Computed values

hcp elemental cadmium, at 1.5 GPa
functional: PBEsol
min. optical phonon freq. at Γ (imag. as negative): 44.25 cm^-1

YRu [Pm-3m], -2.25% uniaxial strain along [111], other dimensions held
functional: M11-L
DOS within ~0.2 eV of E_F: 0.566 states/eV per atom
mean Fermi velocity ⟨v_F⟩: 7.937 10⁵ m/s

HfTaW6S12Se4 [Imm2], at 1 GPa
functional: rVV10
DOS within ~0.4 eV of E_F: 0.206 states/eV per atom

calcium strontium copper oxide (Ca2SrCuO4) [Cmmm, orthorhombic]
functional: TM
optical reflectivity at a wavelength of 589 nm: 9.883 %
real part of the complex refractive index at 589 nm: 1.912
Im(ñ) at 589 nm: 0.084
real part of the complex refractive index at 193 nm: 2.051
Im(ñ) at 193 nm: 1.048